Simulation summary

We ran DFT (r2SCAN) on the Pd-Ag-Au compound Pd5AgAu2 (Pbam, #55) and found that its nearest neighbours (Pd–Au) is 2.79 Å, its nearest neighbours (Pd–Pd) is 2.80 Å and its nearest neighbours (Ag–Au) is 2.81 Å.
When lithium copper iron oxide (Li4Cu3FeO8) (R-3m, #166) is calculated with hybrid DFT (HSE06), the sizes of the largest moments within atomic spheres (Fe) is 4.02 μB, the sizes of the largest moments within atomic spheres (Cu) is 1.07 μB and the sizes of the largest moments within atomic spheres (O) is 0.44 μB.